First-principles data

tetragonal InGaSb₂(112) [zincblende (110)] on a tetragonal CdZnTe₂(100) [zincblende (110)] substrate, fit 3 by r²SCAN+rVV10 with dielectric-dependent hybrid r²SCAN band edges (remark: not checked against measurements) => valence offset (film less substrate) 0.92 eV, conduction offset (film less substrate) -0.83 eV